Compound  Symmetry  System  Functional  Remark  Result
(010) Ca2Y2HfSi3O13 surface  P21/m  -  G0W0@r2SCAN, with the vacuum from r2SCAN  -  ionization energy (G0W0) 7.86 eV; electron affinity from one-shot GW -0.08 eV
cubic BAs  F-43m  (110) surface  band alignment in G0W0 (on r2SCAN's bands)  -  ionization energy (G0W0) 5.98 eV; G0W0 electron affinity of the most stable surface 3.92 eV
(0001) NaLaTe2 surface  R-3m  -  band alignment in G0W0 (on r2SCAN's bands)  about 1.2 eV more on a face of like energy  ionization energy (G0W0) 4.59 eV; G0W0 electron affinity of the most stable surface 2.17 eV
(001) scheelite-type hafnium germanate surface  -  -  band alignment in G0W0 (on r2SCAN's bands)  -  ionization energy (G0W0) 9.38 eV; G0W0 electron affinity of the most stable surface 2.47 eV